Computed values

We ran r²SCAN+rVV10 on C10H10N4OS in P-1 and found that its electron effective mass is 2.70 m_0.
We ran r²SCAN+rVV10 on ZnGaAlTe3Se in P1 and found that its volume per atom is 28.6 Å³ per atom.
We ran r²SCAN+U+rVV10 on Rb2WBr2Cl4 in I4/mmm and found that its shear modulus of elasticity is 9.6 GPa, its elastic modulus (E) is 24.5 GPa, its Poisson ratio (ν) is 0.27, its density ρ is 4.18 g/cm3, its hydrostatic bulk modulus is 17.6 GPa and its universal elastic anisotropy (AU) is 0.45.
We ran r2SCAN on TaVB3 in Cmcm (remark: metallic, and in good metals electrons carry most of the heat) and found that its Pugh ratio (K/G) is 1.29, its longitudinal elastic wave velocity (vl) is 8.01 km/s, its transverse sound velocity is 4.95 km/s, its average acoustic velocity is 5.46 km/s, its T_Debye is 779 K and its minimum lattice thermal conductivity κ_min is 2.3 W m-1 K-1.
We ran r2SCAN on Ca2CuP2 in C2/m and found that its volume per atom is 20.2 Å³ per atom.
When Cs3HIBr in P2_1/m is calculated with r²SCAN+rVV10, the volume per atom is 42.7 Å³ per atom.
We ran r2SCAN on RbKAu2F8 in I-4 and found that its electron density-of-states effective mass is 9.0 m_0, its effective conduction band density of states (300 K) is 6.7e+20 cm⁻³, its gap to the next-higher conduction band is 0.06 eV, its hole effective mass mh* is 26 m_0, its DOS effective mass m*_DOS (holes) is 31 m_0 and its Nv at 300 K is 4.3e+21 cm⁻³.
We ran r2SCAN on Y2Os2Ge2B in C2/m and found that its NN Os–B separation is 1.95 Å, its NN Os–Ge separation is 2.44 Å and its NN Y–B separation is 2.71 Å.